Task: estimate the DFT (r2SCAN) result for K2PtSi2 (space group P-3m1).
Answer: volumetric mass density 2.937 g cm⁻³, average nearest-neighbor distance ⟨dNN⟩ 2.646 Å, a-axis length 5.706 Å, unit-cell edge length c 6.608 Å and average nearest-neighbor distance at the 6-coordinate K site 3.495 Å